First-principles data

As measured, unstrained CdTe (sphalerite, F-43m) has a band gap of 1.5 eV (at Γ). Calculations on CdTe ([110]–[001] shear strain: +1.5%) with sX-LDA yield a calculated smallest direct gap of 1.139 eV.
With HSE06+D3, we obtain for PtN2O2 [R-3m] a calculated smallest direct gap of 4.012 eV.
As measured, CsBr (Pm-3m) has a band gap of 7.3 eV. With SCAN+rVV10, we obtain for CsBr [P6<sub>3</sub>/mmc] (initial space group P63/mmc) a calculated smallest direct gap of 4.513 eV.
Calculations on GaAl5As6 [P3m1] with M06-2X yield a calculated smallest direct gap of 4.738 eV.